Within r2SCAN+rVV10, CdCN₃H₆I₃ in Cc is found to have an elastic modulus c46 of -2.1 GPa.
Within r2SCAN, RuGe₄P₄ in P1 is found to have a formation enthalpy of -0.26 eV per atom.
Within r2SCAN+rVV10, Na₅TlBr₆ in C2/m is found to have a principal EFG component Vzz at the Tl site of 1.78 ×10²¹ V/m² and an asymmetry parameter of the electric field gradient at Tl of 0.46.
Within r2SCAN, Sc₃Ni₈Zn in R3m is found to have an interband imaginary permittivity ε″ at 0.5 eV of 90, an interband imaginary permittivity ε″ at 0.75 eV of 66, an interband imaginary permittivity ε″ at 1 eV of 40, an interband imaginary permittivity ε″ at 1.25 eV of 42, an interband imaginary permittivity ε″ at 1.5 eV of 37 and an interband imaginary permittivity ε″ at 2 eV of 18.
C₁₁H₁₁ClN₄O₂ in Cc was studied in r2SCAN+rVV10, where its electron effective mass m* equals 2.70 m₀.
Within r2SCAN, Ni₁₀Ga₃Al₃ in Pm is found to have a shortest Ni–Ga distance of 2.38 Å, a shortest Ni–Al distance of 2.44 Å and a Ni–Ni nearest-neighbor distance of 2.48 Å.
Within r2SCAN, Ba₈RhIn₂ in C2/m is found to have a rhodium site moment of -0.11 μ_B.
C26H34Ag2N10O6 in P-1 was studied in r2SCAN+rVV10, where its linear pressure coefficient of Eg equals -49.1 meV/GPa, its calculated band gap volume deformation potential equals 0.69 eV, its calculated slope of the minimum direct gap vs. ln(V/V0) equals 0.58 eV and its bulk modulus equals 14.1 GPa.
Hf6Co7Al16 in Fm-3m was studied in r2SCAN, where its mean atoms-in-molecules (AIM) basin volume for Hf equals 16.1 Å3, its mean atoms-in-molecules (AIM) basin volume for Co equals 25.4 Å3 and its mean atoms-in-molecules (AIM) basin volume for Al equals 9.3 Å3.
Within r2SCAN+rVV10, CsCl₄F in C2/m is found to have a Cl–Cl nearest-neighbor distance of 2.07 Å, a shortest Cl–F distance of 2.22 Å and a shortest Cs–F distance of 2.89 Å.
Within r2SCAN+rVV10, Rb₅GeP₃ in Pnma is found to have an electron DOS mass mde of 1.7 m₀, a conduction band effective density of states Nc at 300 K of 5.3e+19 per cm³, a gap to the next-higher conduction band of 0.00 eV, a hole effective mass mp* of 3.2 m₀, a DOS effective mass m*_DOS (holes) of 4.3 m₀ and an effective density of states in the valence band at 300 K of 2.2e+20 per cm³.
Ca₄Ag₂Ge in R3̄m was studied in r2SCAN, where its V/N equals 27.6 Å³/atom.
CoTaTe₅ in Cmcm was studied in r2SCAN+rVV10, where its unscreened free-electron (Drude) plasma energy equals 2.86 eV, its lowest bare plasma energy over all polarisations equals 1.91 eV, its energy of the lowest plasmon mode equals 18.50 eV, its solar energy absorption of an opaque layer equals 54 %, its fraction of daylight transmitted by a 10-nm-thick film equals 34 % and its spectral extent of optical hyperbolicity equals 0.00 eV.
Within r2SCAN, YPtF7 in P21/c is found to have an energy separation between the two highest valence bands of 0.00 eV.
Zr₂NbSe₄ in C2/m was studied in r2SCAN, where its elastic modulus c44 equals 54.8 GPa, its elastic modulus c55 equals 48.1 GPa, its elastic modulus c66 equals 53.2 GPa, its elastic modulus c15 equals -14.2 GPa, its elastic modulus c25 equals 13.9 GPa and its elastic modulus c35 equals 22.5 GPa.
ZrZnSi in P6̄m2 was studied in r2SCAN, where its Zr 4d partial density of states at the Fermi level per eV per Zr atom equals 0.30, its Zn 3d partial density of states at the Fermi level per eV per Zn atom equals 0.007 and its Si 3p partial density of states at the Fermi level per eV per Si atom equals 0.039.
Within r2SCAN, Ca₂HfRuO₆ in P2₁/c is found to have an average Ca Bader charge of 1.60 e, an average Hf Bader charge of 2.64 e, an average Ru Bader charge of 1.88 e and an average O Bader charge of -1.29 e.
InW₄Se₈ in F4̄3m was studied in HSE06, where its calculated Eg^dir equals 0.99 eV.
Sc2Rh5CuSi2 in P4/mbm was studied in r2SCAN, where its principal EFG component Vzz at the Sc site equals -2.32 ×10²¹ V/m², its asymmetry parameter of the electric field gradient at Sc equals 0.04, its Sc quadrupolar coupling magnitude equals 12.3 MHz, its frequency of the uppermost Sc NQR line equals 2.64 MHz, its principal EFG component Vzz at the Cu site equals 1.27 ×10²¹ V/m² and its asymmetry parameter of the electric field gradient at Cu equals 0.00.
LaAu₄Ga₄ in P4₂/nmc was studied in r2SCAN, where its spectral extent of optical hyperbolicity equals 0.00 eV and its mean ε2 over 800–2500 nm (interband only, no Drude term) equals 47.
Within r2SCAN, Y₃Mg₂C in Cmmm is found to have a principal EFG component Vzz at the Mg site of 1.61 ×10²¹ V/m², an asymmetry parameter of the electric field gradient at Mg of 0.06, a Mg quadrupolar coupling magnitude of 7.73 MHz, a frequency of the uppermost Mg NQR line of 2.32 MHz, a principal EFG component Vzz at the C site of 0.76 ×10²¹ V/m² and an asymmetry parameter of the electric field gradient at C of 0.46.
AgHg₃SbO₆ in R3̄c was studied in r2SCAN, where its energy separation between the two highest valence bands equals 0.00 eV.
Within r2SCAN shifted to the HSE06 gap, BaYCuS₃ in Cmcm is found to have a calculated absorption edge offset above Eg of 0.64 eV, an absorption threshold for vertical transitions at α = 10 μm⁻¹ of 4.07 eV, an absorption coefficient at 589 nm from direct transitions of 0.00 per μm and a theoretical maximum power conversion efficiency of a 0.5 μm thick solar cell from direct absorption of 5.8 %.
Ta3TeIBr6 in P3m1 was studied in r2SCAN+rVV10, where its hole eff. mass (ab plane) equals 8.0 m₀ and its mh* (∥ c) equals 5.1 m₀.
ZrSeS in P3m1 was studied in r2SCAN+rVV10, where its shear modulus G equals 24.5 GPa, its Young's modulus E equals 59.9 GPa, its Poisson's ratio equals 0.22, its ρ_calc equals 4.62 g/cm^3, its bulk modulus equals 28.9 GPa and its universal anisotropy index (5G_V/GR + KV/KR − 6) equals 4.2.
C₃H₁₈N₉O₈Ta in Pc was studied in r2SCAN+rVV10, where its principal EFG component Vzz at the Ta site equals -14.7 ×10²¹ V/m², its asymmetry parameter of the electric field gradient at Ta equals 0.44, its Ta quadrupolar coupling magnitude equals 1126 MHz and its frequency of the uppermost Ta NQR line equals 236 MHz.
KC2O2N5 in P-1 was studied in HSE06, where its calculated Eg^dir equals 3.50 eV and its calculated energy gap including spin-orbit interaction equals 3.43 eV.
Y₅Ir₂Pb in I4/mcm was studied in r2SCAN, where its formation enthalpy equals -0.78 eV per atom.
Sc₂Pd in Fd3̄m was studied in r2SCAN, where its elastic modulus c11 equals 139 GPa, its elastic modulus c12 equals 73.1 GPa and its elastic modulus c44 equals 34.0 GPa.
Within r2SCAN, CaMg₂N₂ in P3̄m1 is found to have a shortest Mg–N distance of 2.11 Å and a shortest Ca–N distance of 2.60 Å.
Ag₄FeF₈ in C2/m was studied in r2SCAN+U, where its magnetic polarization J equals 0.22 T and its electron spin polarisation at εF equals 92 %.
Within r2SCAN+rVV10, CsAgPaTe3 in P21/m is found to have a shortest Ag–Te distance of 2.85 Å, a shortest Pa–Te distance of 3.01 Å and a shortest Cs–Te distance of 3.79 Å.